First-principles data

| compound | symmetry | functional | result |
|---|---|---|---|
| NiPd₁₄Ag | Amm2, orthorhombic | r²SCAN | field gradient Vzz (Ni) -1.04 ×10²¹ V/m²; field gradient's asymmetry (Ni) 0.63; quadrupole coupling size (Ni) 4.08 MHz; highest NQR line (Ni) 2.17 MHz; field gradient Vzz (Ag) 2.58 ×10²¹ V/m²; field gradient's asymmetry (Ag) 0.47 |
| Cs2Tl3AgF12 | R-3m | r²SCAN | field gradient Vzz (Ag) 9.87 ×10²¹ V/m²; field gradient's asymmetry (Ag) 0.00 |